DFT results

MgSbSe2Br (C2/m, no. 12); r2SCAN; mean atomic volume: 26.7 Å³/atom
GeSi5 (Imm2, no. 44), [010] axis strained by -2.25%, remaining dimensions unchanged; PBEsol; strain energy: 5.992 meV/atom; uniaxial stress (tension positive): -4.208 GPa